Zn7Se4S2Te in Cm, +5.4% shear strain between [001] and [010] by Stillinger-Weber (force field) -> elastic strain energy 8.085 meV per atom, shear stress σ_s 2.116 GPa